With RPBE//rev-vdW-DF2, we obtain for the reaction Ni(dmap)2* → Ni(CH3N(CH3)CH2C(CH3)O)(dmap)* + H* on Ni/Si-terminated NiSi(111) precovered with 5.2 Cl per nm² (1.54 nm² cell, dmap: 1-dimethylamino-2-propoxide) (remark: the layer rearranges into a higher form than its reference, and a lower one may exist; the search may have missed a lower arrangement of the layer; it binds differently on the clean surface) an energy of the transition state less that on the clean surface, both relative to the gas of 2.54 eV.